Simulation summary

Crystal  System  Functional  Remark  Result
5-layer stack of WSe2 in AbA BcB CbC BcB CaC stacking  stacking listed bottom to top, anions in uppercase  LDA  not checked against measurements  valence band maximum relative to the vacuum above -5.133 eV; conduction band minimum relative to the vacuum above -4.183 eV
5L-MoS2 in the AbA/BcB/AbA/CaC/AbA stacking configuration  stacking listed bottom to top, anions in uppercase  HSE06 on r²SCAN+rVV10 geometries  not checked against measurements  valence band maximum relative to the vacuum above (at Γ) -5.743 eV; share of the valence band maximum on layer 1 from the bottom 9 %; share of the valence band maximum on layer 2 from the bottom 38 %; share of the valence band maximum on layer 3 from the bottom 36 %; share of the valence band maximum on layer 4 from the bottom 15 %; share of the valence band maximum on layer 5 from the bottom 3 %